Calculated properties

Task: estimate the HSE06 result for N_C-F_i in 4H-SiC (P63mc) (4H polytype, charge +1, spin 1/2, on the quasi-cubic site of C, about Cs symmetry, nucleus: C with 4 Si at 1.87 to 1.89 Å, 4.31 Å from the atom with the most spin) (remark: this charge is never the stable one).
Answer: carbon-13 contact hyperfine coupling 3.96 MHz, anisotropic ¹³C HFC A_aniso (A∥ = A_iso + 2A_aniso) 0.53 MHz, spin density integrated over the atom's Voronoi cell 0.004 electrons, s-orbital spin population in the atom's PAW sphere 0.001 electrons and spin-up minus spin-down p occupation in the atom's PAW sphere 0.002 electrons